DFT results

1. zero-bias junction of FE Hf0.5Zr0.5O2(001) (Pca2_1) with Ti-terminated TiN(111) on both sides, 8 cation planes thick, ordered alloy, rock-salt TiN strained to fit the film, abrupt single-domain model, polarization counted from cubic fluorite, with Ta in place of all the outermost cations and 1/2 O added for each outermost cation at its top interface, polarized away from the top interface, at the interface that the polarization points toward: r2SCAN+rVV10 (remark: not checked against measurements; the film became distorted at an interface; the film reconstructed here) area-normalised count of contacts from film zirconium to electrode titanium 13.9 per nm², d_min(Zr_film–Ti_electrode) 2.89 Å, mean interfacial bond length between film Zr and electrode Ti 3.37 Å